Crystal & System & Method & Remark & Result \\
\hline
free-standing (100) slab of polar orthorhombic (Pca21) Hf$_{0.5}$Zr$_{0.5}$O$_{2}$ with 2 cation layers & polar axis c, Hf and Zr in alternate planes, with 2 × (O replaced by 2 F) on each face per 26 Å² cell & r2SCAN+rVV10 & not checked against measurements; the k-mesh can miss a band edge & bulk-referenced electron affinity (positive polarization face) 5.19 eV; EA (bulk band edge, negative polar face) 5.13 eV \\
freestanding (101)-oriented tetragonal ZrO$_{2}$ (P42/nmc) thin film with a thickness of 5 cation layers & indexed on a 3.6 × 3.6 × 5.2 Å cell, with 4 × (O added as a peroxide) on each face per 45 Å² cell & r2SCAN+rVV10 & not checked against measurements; the k-mesh can miss a band edge & bulk-based electron affinity of the surface with the higher vacuum level 3.44 eV; electron affinity measured from the bulk E$_{C}$ to the lower of the two surface vacuum levels 3.30 eV \\